Computed values

Q: What does LDA give for the point defect V_{Sn}⁰ (next to 3 Au and 3 Cu) in Co-Au-Cu-Sn compound CoAu2CuSn4 (P3m1) (periodic cell with 32 atoms)?
A: The density of electronic states g(E) within roughly 0.4 eV on either side of the Fermi level is 0.570 states/eV per atom.

Task: estimate the r²SCAN result for the point defect Si_{Ge} in C11b molybdenum digermanide (1 in every 18 substituted).
Answer: density of electronic states g(E) within roughly 0.4 eV on either side of the Fermi level 0.193 states/eV per atom

Task: estimate the GGA-PBEsol result for the (100) surface of Co2Pt (C2/m) (3.9 Å film).
Answer: surface formation energy 2.6 J m⁻²

Q: What does HSE12s+SOC give for the (11-20) face of titanium tantalum aluminum nitride (TiTaAlN) (P-6m2) (thickness t = 7.5 Å) (remark: doubtful: it includes the strain energy of another functional's geometry)?
A: The surface formation energy is 2.4 J m⁻².

Q: What does r²SCAN give for the point defect V_{Pb}⁰ in rubidium lead bromide (RbPb2Br5) (I4/mcm) (periodic cell with 32 atoms)?
A: The mean radial shift ⟨Δr⟩ of the defect's first neighbours (negative if inward) is 0.237 Å and the maximum host-atom displacement Δr_max is 1.907 Å.

Task: estimate the r²SCAN result for the Rh-Co-Ni compound Rh8CoNi (P2/m).
Answer: net spin moment 0.4 Bohr magnetons per atom

Q: What does MACE-MPA-0 (machine-learned potential) give for zirconium titanium nickel germanide (ZrTiNi2Ge2) (R3m)?
A: The heat of formation is -0.7 eV atom⁻¹.

Q: What does GGA-PBEsol give for the point defect H_{i}⁰ in ordered In0.25Al0.75P (Pm) (32-atom host supercell, chemical potentials taken from the elemental phases)?
A: The energy of formation is 1.5 eV.

Q: What does r2SCAN+rVV10 give for the point defect V_{Ni}⁰ in Ni-Ga-Sn compound NiGaSn (F-43m) (24-atom host supercell, chemical potentials taken from the elemental phases)?
A: The energy of formation is 1.2 eV.

Q: What does MACE-MPA-0+D3(BJ) (machine-learned potential) give for Ge substituting for In (site 2 of 2) in In4Ga2P3Sb3 (P1) (1 in 8)?
A: The substitution energy E_sub is 0.8 eV.

Q: What does r2SCAN+rVV10 give for Ta2MoAlN2 (P4/nmm)?
A: The density of electronic states g(E) within roughly 0.4 eV on either side of the Fermi level is 0.292 states/eV per atom.

Q: What does r2SCAN+SOC give for D024 Pd3Ti (P63/mmc)?
A: The density of electronic states g(E) within roughly 0.4 eV on either side of the Fermi level is 0.441 states/eV per atom.